DFT results

Calculations on the reaction Zr(CH3CH(CH2)CH3)Cl3* + H* → ZrCl3* + CH3CH(CH3)CH3* on Al-terminated D023-ZrAl3(110) with RPBE//rev-vdW-DF2 (remark: this method puts whole depositions too far uphill) yield a ΔrE for separately adsorbed species of -0.33 eV.

With r²SCAN+rVV10, we obtain for a free-standing (011) film of 10 cation layers cut from polar orthorhombic (Pca21) ZrO2 (polar axis c, bare) (remark: not checked against measurements; it may have no barrier to the lower form; only metastable) a d_7,8 (cation layers numbered from the P+ surface) of 1.682 Å, a d_8,9 (cation layers numbered from the P+ surface) of 2.003 Å and a d_9,10 (cation layers numbered from the P+ surface) of 1.487 Å.

Calculations on the reaction 1/2 Cl2(g) → Cl(surface) on In0.5Ga0.5As(110) surface carrying 8.2 adsorbed chlorine atoms per nm², with no adsorbates beforehand (1.46 nm² slab cell) with r²SCAN+rVV10 (remark: this method missed its lab check on metals; a rebuilt layer, which a real surface needn't reach; the alloy is an ordered stand-in) yield an integral reaction energy at this coverage, averaged from zero coverage of -1.83 eV and a ΔEr averaged over the coverage interval starting at 5.5 nm⁻² and ending at this coverage of -1.58 eV.

Calculations on As on the O site in monoclinic hafnium dioxide (O_3c site, defect charge +1, As relaxed to an interstitial-like position next to the vacated site, n_def = 1×10²⁰ cm⁻³, T = 300 K, single-mode RTA without scattering by free carriers) with PBEsol (partly with r²SCAN force constants) + T-matrix and Boltzmann transport (remark: the same calculation in r2SCAN missed its lab check on dopants that give free carriers; the defect's scattering is probably a little low; the host's anharmonic force constants fit less well than usual) yield a phonon frequency f_50 at 50% of the accumulated κph of 2.2 THz and a phonon MFP at 50% thermal conductivity accumulation of 22 nm.

With DFT-LDA, we obtain for vacancy-compensated Al-doped Pca2₁ HfO2, Al on 12.5% of cation sites and vacancies on 3.12% of O sites (ε = -2% (biaxial), (001) film, Hf28Al4O62 SQS supercell, uniform P reversal, oxygen moving across the cation planes via a Pbcm structure) (remark: not checked against measurements; a more distorted form of the stress-free polar phase is lower) a ferroelectric switching barrier of 143.9 meV per formula unit, a reaction energy of polarization switching, E_final − E_initial, without dopant rearrangement of 9.5 meV per formula unit and a spontaneous polarization Ps (half the switched charge along c) of 82.3 μC cm⁻².

With r²SCAN+rVV10, we obtain for orthorhombic antipolar ZrO2 (space group No. 61, Pbca) containing cerium on 12.5% of its cation sites (on a (001) polar-phase template at 0% epitaxial strain, in its own energetically favored orientation, one Zr28Ce4O64 quasirandom configuration) (remark: not checked against measurements) a shortest axis of the pseudocubic unit cell of 5.093 Å, an intermediate pseudo-cubic cell parameter of 5.112 Å and a long-axis lattice parameter of the pseudocubic cell of 5.307 Å.

With HSE06 ΔSCF on r²SCAN geometries, we obtain for an O atom (neighbours Ga at 1.83 Å (which has 4 O), Zn at 1.92 Å (3 O), Zn at 2.03 Å (4 O); 2.67 Å from the defect) at an O vacancy holding one H (charge -1; as H on metal; the missing O was bonded to 1 Ga and 3 Zn; nearest metals Zn at 1.3 Å, Ga at 1.7 Å, Zn at 2.0 Å, Zn at 2.1 Å and Zn at 3.2 Å) in amorphous Ga-Zn oxide (Ga:Zn = 1:2) (remark: not checked against measurements; a learned potential made the glass; it may ionize in a larger cell; metals trap two of the electrons, and in HSE06 such forms are almost never as stable as charge +1; without the cell's charged background, about 0.2 eV higher per unit of positive charge) an O 1s BE shift vs. mean O BE of the defect-free film of -0.96 eV.

Calculations on Ge on In's site next to N on O's site in bixbyite In2O3 (space group Ia-3) (in its lowest form at each charge) with HSE06 hybrid DFT (remark: not checked against measurements) yield a formation energy change ΔE_form of the defect in charge state 0 for a -1.5% hydrostatic change in cell volume of -146 meV, a formation energy change ΔE_form of the defect in charge state 0 for a +1.5% hydrostatic change in cell volume of 138 meV, a ΔEf at -2% biaxial strain in the (001) plane, lowest-energy defect orientation, q = 0 of -200 meV, a ΔEf at +2% biaxial strain in the (001) plane, lowest-energy defect orientation, q = 0 of 188 meV, a change in defect formation energy at -1% strain under uniaxial stress along [110] for charge state 0, most favorable orientation of -49 meV and a change in defect formation energy at +1% strain under uniaxial stress along [110] for charge state 0, most favorable orientation of 13 meV.

Calculations on vanadium on the Zn site in ordered Mg0.5Zn0.5Se (space group P-4m2, #115) (chemically ordered alloy) with r²SCAN+rVV10 with HSE06 band edges (remark: such peaks were too low in GaN; this method missed its lab check on levels) yield a photoluminescence peak energy for radiative recombination of a valence-band hole with the defect in charge state 0 of 1.24 eV.

With LAK with a full core hole on r²SCAN geometries, we obtain for an O atom (neighbours Ga at 1.87 Å (which has 4 O), Zn at 2.13 Å (5 O), Ga at 2.19 Å (5 O), In at 2.26 Å (6 O); 2.6 Å from the defect) at an O vacancy (charge +2; the missing O was bonded to 1 In and 2 Ga; nearest metals In at 2.2 Å, Ga at 2.4 Å, Ga at 2.8 Å, Ga at 2.9 Å and Zn at 3.0 Å) in amorphous multicomponent oxide with In, Ga and Zn cations in a mole ratio of 1:3:2 (1 eV broadening, energies calibrated against the measured ZnO peak) (remark: not checked against measurements; a learned potential made the glass) an O K-edge absorption cross section at the 1st of 4 peaks of 1.22 Mb, an O K-edge XANES peak height (absolute cross section, 2nd of 4 peaks) of 0.52 Mb, an oxygen K-edge X-ray absorption cross section at peak 3 of 4 of 0.73 Mb and a peak absorption cross section σ_peak at the oxygen K edge (4th peak out of 4) of 0.64 Mb.

With ωB97M-V/SMD//B3LYP-D4, we obtain for H3O⁺-assisted hydrolysis of SnF3–OSn(OH)3 (a cluster mimicking SnO2) at the Sn–O bond in water (extra explicit H2O: 3, etchant: 1 mol/L, reaction type: hydrolysis) (remark: this method missed its lab check; the metal has fewer neighbors than in many solids, so may react far more easily than its film; the metal may hold too few waters; ωB97M-V's barriers on metals are below measured ones; forms with a further bridge, which can be much lower, were left out) a largest free energy barrier at 25 °C measured from the reactants or any preceding minimum of 65.5 kJ/mol and a log10(k_Eyring/s⁻¹) per bond at 25 °C with 1 mol/L etchant of 1.3.

Calculations on SiH2CH3 adsorbed on Ni/Si-terminated NiSi(111) precovered with 6.9 Cl per nm² (1.16 nm² cell) with r²SCAN+rVV10//rev-vdW-DF2 (remark: the same calculation in rev-vdW-DF2 missed its lab check on clean surfaces) yield a reaction energy to form it from the gases CH4, SiH4 and H2 of -0.53 eV and a ΔE_ads relative to the clean surface (positive = weaker adsorption) of 0.27 eV.

With DD-r²SCAN, we obtain for a defect pair of Ca on the Ga site and Cd on the Ga site in hexagonal gallium(III) nitride (overall spin moment 1 μB when the defect charge is +1, 0 μB when it is 0) (remark: the spin is unsure; may be a broken-symmetry spin state; from an extrapolated curve; such values missed their lab check) a reorganisation energy λ for q = +1, starting at the q = 0 equilibrium geometry of 0.31 eV and an electron–phonon coupling strength (Huang–Rhys factor) in charge state +1, from the geometry of charge state 0 of 7.3.

Calculations on an ordinary Si-Si bond with one extra N, near the interface of Si4O5N2 with Si(001) (depth in Si = 1.0 Å, relative to interface 1) with HSE06 hybrid DFT (remark: one site in one model; this method missed its lab check) yield a 0/-1 CTL with respect to the VBM of Si of 0.31 eV.

With r2SCAN meta-GGA, we obtain for Ta migration by the vacancy mechanism in RuSi (space group Pm-3m) (on Ru's site, paired with a vacancy of Ru) a Bader atomic charge of tantalum in the transition-state configuration of 0.72 e, a μ(Ta) at the transition state of 0 μ_B, a defect relaxation volume in the saddle-point configuration of 7.8 Å^3, a shortest Ta–Si separation in the transition-state geometry of 2.52 Å and a shortest Ta–Ru separation in the transition-state geometry of 2.97 Å.

With PBEsol on rescaled r²SCAN geometries, we obtain for the complex of an interstitial H atom and a substitutional S_Mo defect in molybdenum (Mo) (space group Im-3m, #229) (periodic simulation cell of 108 sites) (remark: not checked against measurements) a binding energy of the lowest-energy configuration found (positive = attractive) of 0.394 eV.

With ωB97M-V/SMD//B3LYP-D4, we obtain for the reaction of H3PO4 with AlCl2(H2O)–AsH2 (model compound for AlAs) that cleaves the Al–As linkage in aqueous solution (3 additional explicit H₂O, etchant at 1 mol L⁻¹, path starting with binding of the new group at the metal center) (remark: this method missed its lab check; includes the metal's uptake of water; the metal may hold too few waters) an electronic complexation energy (reactant complex minus separated reactants) of -62.5 kJ/mol, an electronic energy of TS1 relative to separated reactants, H transfer of -46.6 kJ/mol, an electronic energy of the first intermediate relative to the separated reactants (with the bond whole and no new group other than water on the metal) of -130.9 kJ/mol, an electronic energy of the second transition state (formation of the Al–O bond) with respect to the isolated reactants of -90.4 kJ/mol, a ΔE_elec (separated reactants → Int2, bond intact, new metal-bound group other than H2O) of -156.0 kJ/mol and an E_elec(TS3, Al–As cleavage) − ΣE_elec(isolated reactants) of -148.2 kJ/mol.

Calculations on the band of the symmetric C-H stretch of CH2 bonded to C and Si (mixed with the symmetric C-H stretch of CH3 bonded to O; one mode per cell) at the reacting site after the step N-H* + Si(nPr)(OMe)3 → N-Si(nPr)(OMe)2* + MeOH on β-Si3N4(0001) with 6.0 NH2 and 6.0 NH per nm² (1.5 nm² cell) with DFT (PBEsol) (remark: not checked against measurements; the product may have lower forms) yield an IIR per cell (E ⊥ surface) of 2.0 km/mol.

With rev-vdW-DF2, we obtain for the dissociation of CH2CHCHCH2* into CH2CHCHCH* and H* on Si-terminated hexagonal MoSi2(10-11) a dTS(C-H), breaking bond of 1.61 Å, a modulus of the imaginary harmonic frequency of the transition structure on a rigid slab of 964 cm^-1, a net QTAIM charge on the adsorbate in the transition state of -2.19 e and a zero-point energy contribution to the forward activation barrier of -0.20 eV.

Calculations on the gas-phase formation of TiH3Cl and SiH3Cl from TiH2Cl2 and SiH4 via ligand exchange with collision-limit rate theory on ωB97M-V//ωB97X-D3(BJ) (remark: not checked against measurements; no saddle was found, and the real rate may be far lower; the pair may lose H2 instead; one step's saddle wasn't found in DFT) yield a log10 of an upper limit on the reaction probability per collision at 100 °C in the high-pressure limit of -15.7, a log10 of an upper limit on the reaction probability per collision at 200 °C in the high-pressure limit of -12.3, a log10 of an upper limit on the reaction probability per collision at 300 °C in the high-pressure limit of -10.1 and a log10 of an upper limit on the reaction probability per collision at 400 °C in the high-pressure limit of -8.5.

With r2SCAN meta-GGA, we obtain for substitutional Co on the Ni site at the Σ5(210)[001] symmetric tilt grain boundary of CsCl-type NiAl (2.73 at/nm² of solute) (remark: the solute's site lies off the boundary plane; the functionals differ on the solute's moment) a local magnetic moment on the Co solute of 1.06 μ_B.

With dielectric-dependent range-separated hybrid r²SCAN, we obtain for an extra Ni atom on the surface of free-standing puckered monolayer SnSe (remark: the same atoms are lower as another defect; such values missed their lab check) a trap level Et − Ev (+/0) of 0.75 eV, a trap depth Ec − Et (+/0) of 1.44 eV, a (+1/0) charge transition level relative to the vacuum level of -4.33 eV, a trap level Et − Ev (0/-) of 1.68 eV, a trap depth Ec − Et (0/-) of 0.52 eV and a (0/-1) charge transition level relative to the vacuum level of -3.41 eV.

Calculations on Hf(HN(CH3)2)(N(CH3)2)2N adsorbed on Hf/N-terminated HfN(100) with rev-vdW-DF2 (remark: this method missed its lab check) yield a formation energy w.r.t. Hf(s) + CH4(g) + NH3(g) + H2(g) of 0.49 eV.

Calculations on the bcc W Σ3(110) twist GB with Si solute (W-site substitution, solute areal density 2.35 nm⁻²) with r²SCAN + Landauer transport (remark: this method missed its lab check on pure metals' clean boundaries; the functionals differ widely on the added resistance; may not be converged) yield a ΔγGB (specific resistance change from the clean GB) of 0.17 fΩ m², an ASR (area-specific resistance) of 1.67 fΩ m², a mean electron reflectance of 57.3 % and a specific Landauer conductance (per unit area) of 0.3427 ×10¹⁵ S/m².

With optB88-vdW on rev-vdW-DF2 geometries, we obtain for an ordered monolayer of the sulfonic acid C6H6O3S (R-SO3H → RSO3* + ½ H2, R = phenyl) on clean platinum (111) surface (areal density 3.75 nm⁻², 1-molecule supercell) (remark: this kind of calculation missed its lab check; such changes were mostly too negative; noisy by about 0.05 eV; includes a rearrangement of the surface) an overlayer-induced change in work function ΔW of -2.69 eV.

With DFT (PBEsol), we obtain for the band of the symmetric Zn-O stretch of OH bonded to two Zn (one mode per cell) at the reacting site after the step O-H* + O-AlCl2* → (O)2AlCl* + HCl (earlier: AlCl3 monomer binds at O-H and loses Cl as HCl) on amorphous InGaZnO4 with 6.9 OH per nm² (1.2 nm² cell) (remark: such values missed their lab check in r2SCAN+rVV10; one small patch, and a learned potential made the glass; other bonds also changed, which the equation doesn't show; the product may have lower forms; less sure, as it couples to atoms that were held) a harmonic normal-mode frequency of 418 cm^-1.

With HSE06 hybrid DFT, we obtain for a vacancy of Zr in ZrSiO4 (space group I41/amd) (net spin 1 μB at charge -1 and 0 μB at charge -2) (remark: one charge is never the lowest (negative U); the carrier changes its orbital on the way; from an extrapolated curve; such barriers missed their lab check, and real ones can be far lower) an Eb,p (classical, CC diagram, q = -2 before capture) of 0.02 eV.

With r²SCAN+rVV10, we obtain for Hf on the Sb site in orthorhombic antimony(III) sulfide (substitutional on Wyckoff letter c (multiplicity 4), sulfur coordination number 5, mean neighbour distance 2.70 Å) a r_min(Hf–S), charge state q = +1 of 2.49 Å, a displacement of Hf from the lattice site in charge state +1 of 0.15 Å, a r_min(Hf–S), charge state q = -1 of 2.60 Å and a displacement of Hf from the lattice site in charge state -1 of 0.30 Å.

With r2SCAN meta-GGA, we obtain for a freestanding 1.2-nm-diameter nanowire oriented along the [100] direction of tantalum phosphide (TaP) (space group I41md, #109) (24-atom Ta12P12 repeat unit) (remark: magnetic here, unlike the bulk, perhaps spuriously) a mean relative bond-length change Δd/d0 on relaxing the ideal bulk-truncated structure of -0.8 %.

Calculations on the reaction of HCl with MoO2(OH)–OMoO2OH (model compound for MoO3) that cleaves the Mo–O linkage in aqueous solution (pathway with the new ligand coordinating to the metal first, 3 additional explicit waters, preformed etchant complex at 1 mol/L) with LC-ωPBE-D3(BJ)/SMD//B3LYP-D4 (remark: this method missed its lab check; the metal has fewer neighbors than in many solids, so may react far more easily than its film; the metal may hold too few waters; ωB97M-V's barriers on metals are below measured ones; forms with a further bridge, which can be much lower, were left out) yield a largest free energy barrier at 25 °C measured from the reactants or any preceding minimum of 44.0 kJ/mol and a log₁₀(k_TST/s⁻¹) per bond (25 °C, [preassociated etchant] = 1 M) of 5.1.

With r²SCAN with semicore states, we obtain for an In atom (bonded to 6 O at 2.08 to 2.23 Å) in amorphous In-Zn oxide (In:Zn = 5:1) (defect-free, quenched sample 3) (remark: such values missed their lab check, which had only other elements; a learned potential made the glass) a QCC C_Q for In-115 of 141 MHz.

With r²SCAN+rVV10, we obtain for single Hf atom on freestanding 1H-MoSe2 monolayer with two adjacent Se column vacancies (four Se atoms missing) (in its adsorbed configuration) a QTAIM charge of Hf of 1.40 e, an atomic moment of hafnium by Hirshfeld analysis of 0.00 μ_B, a total spin magnetic moment of 0.0 μ_B, a minimum Hf–Se separation of 2.62 Å and a minimum Hf–Mo separation of 2.63 Å.